## Ir5RhSi4 (C2/m)
MACE-MPA-0 (machine-learned potential) results
bulk modulus: 245 GPa

## MgZrAuAg (F-43m)
PET-OMAD-S (machine-learned potential) results
bulk modulus: 108 GPa

## Na2LiInBr6 (R3)
GGA-PBEsol results
bulk modulus: 12 GPa

## CaCuLaRu (Amm2)
MACE-MPA-0 (machine-learned potential) results
bulk modulus: 50 GPa

## La2SSe2 (Immm)
GGA-PBEsol results
bulk modulus: 45 GPa

## GeMg6O8 (Fm-3m)
PET-OMat-S (machine-learned potential) results
bulk modulus: 135 GPa

## MgAuIn (F-43m)
GGA-PBEsol results
bulk modulus: 74 GPa

## HfNi2Si8Ti (P2/m)
PET-OMat-S (machine-learned potential) results
bulk modulus: 128 GPa

## Sc3YZn4 (P4/mmm)
GGA-PBEsol results
bulk modulus: 79 GPa

## CaGa2NiPt (I-4m2)
HSE results
bulk modulus: 94 GPa

## Pt2SrZr (P4/mmm)
GGA-PBEsol results
bulk modulus: 98 GPa

## PbSSe2TeZn3 (Cm)
GGA-PBEsol results
bulk modulus: 46 GPa

## YBiS2Se (P2/m)
rVV10 results
bulk modulus: 36 GPa

## HfIr4Al3 (P4/mmm)
GGA-PBEsol results
bulk modulus: 240 GPa

## Al2HfRu (F-43m)
r²SCAN results
bulk modulus: 168 GPa

## BeS2Zn (P-4m2)
PET-OMat-S (machine-learned potential) results
bulk modulus: 80 GPa

## Ca2SrTe3 (P-3m1)
GGA-PBEsol results
bulk modulus: 39 GPa

## PS2Y3 (P-3m1)
GGA-PBEsol results
bulk modulus: 98 GPa

## AuLaMgPt (R3m)
GGA-PBEsol results
bulk modulus: 86 GPa

## Al5NbTi2 (I4/mmm)
GGA-PBEsol results
bulk modulus: 126 GPa

## Al3AsP2 (P3m1)
PET-OMat-S (machine-learned potential) results
bulk modulus: 77 GPa

## BeZn4Se4Te (Cm)
GGA-PBEsol results
bulk modulus: 64 GPa

## Fe2HgY3 (P4/mmm)
HSE results
remark: not the ground state; doubtful
bulk modulus: 62 GPa

## Ga3Mg2 (R-3m)
GGA-PBEsol results
bulk modulus: 54 GPa

## BaMg2P2 (Fddd)
PET-OMAD-S (machine-learned potential) results
bulk modulus: 50 GPa

## GeMg2Si3Sr2Zn2 (C2)
PET-MAD-S 1.6 (machine-learned potential) results
bulk modulus: 57 GPa

## TiCuAl2 (P4mm)
GGA-PBEsol results
bulk modulus: 117 GPa

## CoRhTa (P6_3/mmc)
MACE-MPA-0 (machine-learned potential) results
bulk modulus: 280 GPa

## AsPZn (I2_12_12_1)
HSE results
bulk modulus: 56 GPa

## CaCl6Cs2Sr (Fm-3m)
PET-MAD-S 1.6+D3(BJ) (machine-learned potential) results
bulk modulus: 26 GPa

## SrAgIn2Ge (I4mm)
HSE results
bulk modulus: 49 GPa

## Hf2ZrZn3Al6 (C2/m)
PET-MAD-S 1.6 (machine-learned potential) results
bulk modulus: 101 GPa